First-principles data

1. Pd9WMgLi [I4/mmm, no. 139]: MACE-MPA-0 (machine-learned potential) bulk modulus 133 GPa
2. ordered Ba0.5Sr0.5Ge [Pmc2_1, no. 26]: PET-MAD-S 1.6 (machine-learned potential) bulk modulus 38 GPa
3. Fe8Pt [I4/mmm]: DFT-PBEsol bulk modulus 183 GPa
4. In5Hf6Sb [Cmmm, no. 65]: DFT-PBEsol bulk modulus 107 GPa
5. AuIn4Sb [R-3m]: PET-MAD-S 1.6 (machine-learned potential) bulk modulus 49 GPa
6. Co2RuScC [P4/mmm, no. 123]: DFT (r2SCAN) bulk modulus 202 GPa
7. Be2SbN3 [Cmc2_1, no. 36]: DFT (r2SCAN) bulk modulus 174 GPa
8. Ni4Ti2ZrSi4 [Immm, no. 71]: PET-OMat-S (machine-learned potential) bulk modulus 166 GPa